With r2SCAN molecular dynamics, we obtain for the recoil ejection of SiF(OH) from the surface of rearranged amorphous SiO2 with OH, then modified by adding 0.7 HF per nm² (kick along the outward normal to the group SiF(OH) as a whole, which has 2 Si-O bonds to the surface and whose Si lies 2.58 Å below the highest atom, 1.45 nm² cell at 0 K, one trajectory after a recoil of 15.68 eV, the departing fragment being the kicked atoms with any ligands that hung on them, less any that have broken away) (remark: a learned potential made the glass) a M_frag (atomic spheres) at 154.25 fs of 0.00 Bohr magnetons and a M_frag (atomic spheres) at 191.75 fs of 0.00 Bohr magnetons.

With r2SCAN molecular dynamics, we obtain for the recoil ejection of HfCl2 from the surface of amorphous HfO2 with 6.7 OH per nm², then modified (added HCl: 5.0 per nm²) (kick along the outward normal to the group HfCl2 as a whole, which has 4 Hf-O and 1 Hf-Cl bonds to the surface and whose Hf lies 1.85 Å below the highest atom, 1.19 nm² cell at 0 K, one trajectory after a recoil of 7.127 eV, the departing fragment being the kicked atoms with any ligands that hung on them, less any that have broken away) (remark: may be off, as the trajectory didn't conserve energy well; a learned potential made the glass) a M_frag (atomic spheres) at 391.3 fs of 0.00 Bohr magnetons, a M_frag (atomic spheres) at 488.8 fs of 0.00 Bohr magnetons and a M_frag (atomic spheres) at 581.8 fs of 0.00 Bohr magnetons.